Computed values

Calculations on a (110)-oriented V2MoMn surface (No. 216) (10.4 Å thick) with N12 yield a vacuum work function of 4.29 eV.
With r2SCAN+rVV10, we obtain for a (110)-oriented Pd2NiAu surface (No. 123) (5.9 Å thick) a vacuum work function of 5.04 eV.